Simulation summary

1. monoclinic rubidium mercury palladium chloride (Rb₂Hg₂PdCl₈) (space group C2/m, No. 12), valence-band holes: r²SCAN + SOC (remark: The holes are so heavy that they may hop rather than move in bands, which the calculation assumes) Seebeck coefficient at 900 K (doping 1e+18 per cm³) 760 μV/K, Seebeck coefficient at 900 K (doping 1e+19 per cm³) 565 μV/K, Seebeck coefficient at 900 K (doping 1e+20 per cm³) 366 μV/K, Seebeck coefficient at 900 K (doping 1e+21 per cm³) 162 μV/K
2. orthorhombic strontium zinc arsenide (Sr₂ZnAs₂) (space group Ibam, No. 72), temperature: 600 K: r²SCAN+rVV10 lattice thermal conductivity 1.2 W/(m K), isotopically pure lattice thermal conductivity 1.2 W/(m K), lattice thermal conductivity in 100 nm grains 0.98 W/(m K), lattice thermal diffusivity 0.75 mm²/s, isochoric heat capacity 1.55 MJ/(m³ K), heat capacity weighted anharmonic linewidth percent of frequency 4.3
3. Ba5OSe4 (space group I4), holes: HSE06 + SOC highest power factor over relaxation time (with a coefficient of at least 100 microvolt per K, 300 K) 12 ×10¹⁰ W/(m K² s)
4. L12 Al₃Y: HSE06 + SOC undoped Seebeck coefficient (300 K) 1 μV/K, undoped Seebeck coefficient (600 K) 1 μV/K, undoped Seebeck coefficient (900 K) 0 μV/K
5. trigonal ordered HgTe₀.₂S₀.₈ (space group P3m1, No. 156): r²SCAN+rVV10 nearest neighbours (Hg–S) 2.51 Å, nearest neighbours (Hg–Te) 2.77 Å
6. MgSe (space group R3m): r²SCAN+rVV10 (remark: without LO-TO splitting) highest zone-center phonon frequency 318 cm-1
7. monoclinic CuMgS₂O₈ (space group P2₁/c, No. 14), temperature: 300 K: DFT-r2SCAN median free path (heat carriers) 22 nm, median speed (heat carriers) 2.8 km/s, median lifetime (heat carriers) 8.0 ps
8. monoclinic ordered BeGeAs₀.₅P₁.₅ (space group C2, No. 5), electron carriers: r²SCAN + SOC (remark: The undoped crystal's own electrons and holes change the coefficient by 10 μV/K or more up to 10¹⁸ per cm³ at 900 K, and the second set's often at heavier doping and lower temperature too. Those values hang on the gap, and on giving electrons and holes the same relaxation time. r2SCAN usually makes a gap too narrow. HSE06 gives these bands a gap of 1.44 eV) Seebeck coefficient at 300 K (doping 1e+18 per cm³) -428 μV/K, Seebeck coefficient at 300 K (doping 1e+19 per cm³) -238 μV/K, Seebeck coefficient at 300 K (doping 1e+20 per cm³) -93 μV/K, Seebeck coefficient at 300 K (doping 1e+21 per cm³) -35 μV/K
9. tetragonal BiCa₂Ba₂PO (space group I4mm, No. 107): r²SCAN+rVV10 and r²SCAN largest shear thickness coupling k2 1.3 %, largest clamped film e31f 0.40 C/m², largest harvesting figure 0.93 GPa
10. hexagonal neptunium chloride (NpCl₃) (space group P6₃/m, No. 176): r²SCAN+rVV10 net magnetic moment 0.00 μB/atom
11. orthorhombic ruthenium sulfide (RuS₂) (space group Pnnm, No. 58): DFT-r2SCAN rms displacement at 298 K (Ru, a) 0.049 Å, rms displacement at 298 K (Ru, b) 0.047 Å, rms displacement at 298 K (Ru, c) 0.051 Å, rms displacement at 298 K (S, a) 0.058 Å, rms displacement at 298 K (S, b) 0.055 Å, rms displacement at 298 K (S, c) 0.058 Å
12. trigonal lanthanum nickel iridium oxide (LaNiIrO₆) (space group P312, No. 149), O 1s core level: r²SCAN+U binding energy from the valence band top 527.97 eV
13. orthorhombic Y-Ir-Cu compound Y₂Ir₂Cu (space group Immm, No. 71): DFT-r2SCAN superconducting temperature at other mu star (0.10) 1.1 K, superconducting temperature at other mu star (0.16) 0.29 K
14. cubic copper silicide (Cu₇Si) (space group Fm3̄m, No. 225): DFT-r2SCAN mean on site force constant (Cu) 116 N/m, mean on site force constant (Si) 103 N/m
15. BaBiNbO6 (space group P-31c): DFT-r2SCAN highest polar longitudinal frequency 635 cm-1
16. orthorhombic potassium phosphide (K₂P₃) (space group Fmmm, No. 69): r²SCAN + SOC (remark: The undoped crystal's own electrons and holes change the coefficient by 10 μV/K or more up to 10¹⁸ per cm³ at 900 K, and the second set's often at heavier doping and lower temperature too. Those values hang on the gap, and on giving electrons and holes the same relaxation time. r2SCAN usually makes a gap too narrow. HSE06 gives these bands a gap of 1.28 eV) undoped carriers of each sign (600 K) 1e+16 per cm³, undoped carriers of each sign (900 K) 4.4e+17 per cm³